Relaxed structures from a DFT study of Si3N4 (P31c); α-Si3N4-type structure, in shear on (0001) along [-12-10]

They can include metastable forms, forms that only their symmetry keeps from distorting, and reference structures, such as a clean host or a free molecule. Many lattices were held, and may come from another functional.

The crystal (Si3N4), relaxed in RPBE with its shear strain held at 28% and its other strains free:
{"group": "Cc", "cell": {"a": 7.849, "b": 13.622, "c": 5.753, "beta": 106.07}, "sites": [["N", "4a", 0.0002, 0.3329, 0.8855], ["N", "4a", 0.0038, 0, 0.0493], ["N", "4a", 0.1522, 0.1599, 0.2975], ["N", "4a", 0.1787, 0.4942, 0.7957], ["N", "4a", 0.1842, 0.1635, 0.8129], ["N", "4a", 0.2727, 0.329, 0.5746], ["N", "4a", 0.3534, 0.01, 0.0564], ["N", "4a", 0.3543, 0.3186, 0.0901], ["Si", "4a", 0.0485, 0.127, 0.5379], ["Si", "4a", 0.1686, 0.0848, 0.044], ["Si", "4a", 0.1962, 0.2903, 0.8289], ["Si", "4a", 0.2933, 0.4581, 0.5708], ["Si", "4a", 0.3224, 0.2495, 0.3486], ["Si", "4a", 0.4716, 0.039, 0.3508]]}

The crystal (Si3N4), relaxed in RPBE with its shear strain held at 31.5% and its other strains free:
{"group": "Cc", "cell": {"a": 7.872, "b": 13.634, "c": 5.733, "beta": 108.21}, "sites": [["N", "4a", 0.0032, 0.0002, 0.0451], ["N", "4a", 0.1509, 0.1609, 0.2957], ["N", "4a", 0.1749, 0.4952, 0.7837], ["N", "4a", 0.1909, 0.1643, 0.8162], ["N", "4a", 0.2718, 0.3294, 0.5749], ["N", "4a", 0.3487, 0.0073, 0.0609], ["N", "4a", 0.3557, 0.3218, 0.0945], ["N", "4a", 0.4998, 0.1672, 0.3842], ["Si", "4a", 0.0505, 0.1267, 0.5365], ["Si", "4a", 0.1686, 0.0851, 0.0444], ["Si", "4a", 0.1952, 0.2913, 0.8276], ["Si", "4a", 0.294, 0.458, 0.5673], ["Si", "4a", 0.3229, 0.2502, 0.3501], ["Si", "4a", 0.4729, 0.0384, 0.3618]]}

The crystal (Si3N4), relaxed in RPBE with its shear strain held at 29.75% and its other strains free:
{"group": "Cc", "cell": {"a": 7.856, "b": 13.626, "c": 5.749, "beta": 107.11}, "sites": [["N", "4a", 0.0038, 0.0001, 0.0477], ["N", "4a", 0.1515, 0.1605, 0.2965], ["N", "4a", 0.1772, 0.4944, 0.7919], ["N", "4a", 0.1876, 0.164, 0.8143], ["N", "4a", 0.2722, 0.3293, 0.5751], ["N", "4a", 0.3513, 0.0088, 0.057], ["N", "4a", 0.3549, 0.3202, 0.0923], ["N", "4a", 0.4997, 0.1671, 0.3845], ["Si", "4a", 0.0496, 0.1269, 0.5372], ["Si", "4a", 0.1685, 0.085, 0.0438], ["Si", "4a", 0.1957, 0.2909, 0.8284], ["Si", "4a", 0.2938, 0.4583, 0.5706], ["Si", "4a", 0.3225, 0.25, 0.3494], ["Si", "4a", 0.4718, 0.0387, 0.3543]]}
